otherwise bare Si(111) (2×2) adatom surface, reaction F* + H* → HF(g) (recombinative desorption) at an adatom and the nearest rest atom (Si-F and Si-H), 1.54 nm² supercell / RPBE//r2SCAN+rVV10 (remark: not checked against measurements) / energy change of reaction, final state = separated products 2.48 eV / reaction energy with products still adsorbed 2.27 eV / E_des of the gaseous product 0.22 eV
dried amorphous SiO2, with strained, exposed Si and 1.4 free OH per nm², reaction O-H* + InMe3 → O-InMe2* + CH4 (first ligand exchange), cell area 1.45 nm² / HSE06-D3(BJ)//r2SCAN+rVV10 (remark: not checked against measurements; one patch of a glass that a learned potential made) / reaction energy with reactants and products at infinite separation -1.70 eV / E(adsorbed products before desorption) − E(separated reactants) -1.84 eV / desorption energy E_des of the gaseous product 0.14 eV
glassy SiO_x at x = 1.75 (Si40O70 structural model), reaction Si-Si + NH3 → Si-NH2 + H-Si of one molecule with one Si-Si bond, low-product site with a 2.3 Å Si–Si bond, target Si bound to 3 O and 1 Si, leaving Si bound to 3 O and 1 Si inclined at 110°, 110° and 111° to the bond / rev-vdW-DF2 on r2SCAN+rVV10 geometries (remark: the same calculation in r2SCAN+rVV10 missed its lab check on reaction energies; the glass is a bond-switching model) / ΔrE relative to the infinitely separated molecule and glass, negative if exoergic -0.69 eV
loss of a C atom from CNH* to the Al-terminated NiAl(100) surface, leaving NH* + C* / r2SCAN+rVV10//rev-vdW-DF2 (remark: not checked against measurements) / energy change of the surface reaction, each species adsorbed on its own -0.81 eV
Ru(OH)* → Ru* + OH* step on aluminum/ruthenium-terminated RuAl(110) / r2SCAN+rVV10//rev-vdW-DF2 (remark: this method puts whole depositions too far uphill; the slab's lower magnetic state isn't used) / energy change of the surface reaction, each species adsorbed on its own 0.03 eV
otherwise uncovered (110) surface of GaAs, reaction CH3* + H* → CH4(g) (recombinative desorption) at two bonded surface atoms (Al-CH3 and As-H), 1.35 nm² supercell / RPBE//r2SCAN+rVV10 (remark: not checked against measurements) / energy change of reaction, final state = separated products -0.39 eV / reaction energy with products still adsorbed -0.24 eV / E_des of the gaseous product -0.15 eV
reaction Al(C2H5)(EtCp)* → Al(EtCp)* + C2H5* on Al-terminated Ni2Al3(10-11) / optB88-vdW//rev-vdW-DF2 (remark: this method puts whole depositions too far uphill; an adsorbate's ring lies on the surface, and has nearly left its metal) / energy change of the surface reaction, each species adsorbed on its own -0.19 eV
hydroxylated anatase TiO2(001) with 4.7×10¹⁴ cm⁻² terminal OH groups, reaction O-H* + SiH2Cl2 → O-SiH2Cl* + HCl (first ligand exchange), 1.28 nm² supercell / rev-vdW-DF2//r2SCAN+rVV10 (remark: not checked against measurements; other bonds change too) / energy of the separated products relative to the separated reactants 0.07 eV